According to PBEsol, monoclinic PdCo6 (C2/m) has a volumetric mass density of 9.860 g/cm3, an avg. NN distance r_NN of 2.415 Å, a unit cell dimension a of 10.73 Å, a unit cell dimension b of 2.525 Å, a length of lattice vector c of 6.123 Å and an angle between the a and c axes of the conventional cell of 111.0 degrees.

According to PBEsol, NaBeBi (P4/nmm) has a calculated E_gap of 0.43 eV.

At the r2SCAN level, Sr2IrO4 (P4/mmm) shows a volumetric mass density of 6.213 g/cm3, an avg. NN distance r_NN of 2.130 Å, a unit cell dimension a of 5.831 Å, a length of lattice vector c of 3.391 Å and an average Sr-site bond length (8 nearest neighbors) of 2.673 Å.

According to r2SCAN, tetragonal ordered Ge0.875Si0.125 (P-4m2) (+1% uniaxial strain along [100]) has a strain energy per atom of 0.863 meV/atom and a uniaxial stress (tension positive) of 1.493 GPa.

At the DD-r2SCANH level, tetragonal CO2 (P42/mnm) (at 2 GPa) shows a calculated smallest valence-to-conduction band gap at the same k-point of 12.30 eV.

At the PBEsol level, tetragonal LaMn2Sn2 (I4/mmm) shows a volume per atom of 22.1 Å³/atom.

According to r2SCAN+D3(BJ), orthorhombic IrCuAl2 (Cmme) (-2.4% uniaxial strain along [010], other dimensions held) has a calculated E_gap of 0.00 eV.

According to PET-OMat-S (machine-learned potential), rhombohedral Cd4Sn3Se2Te5 (R3m) (remark: without LO-TO splitting) has a highest optical phonon frequency at Γ of 139 1/cm.